1. ordered GdGa0.5Al0.5O3 in R3: DFT (r2SCAN) magnetic moment 1.40 μB/atom